Within r2SCAN meta-GGA, Y8C4Bi in C2/m, No. 12 is found to have a mean Bader basin volume (Y) of 19.1 Å³, a mean Bader basin volume (C) of 22.0 Å³ and a mean Bader basin volume (Bi) of 50.9 Å³.
SmCuSn in P63mc was studied in r2SCAN meta-GGA, where its states at Fermi level with spin-orbit coupling equals 0.13 per eV per atom.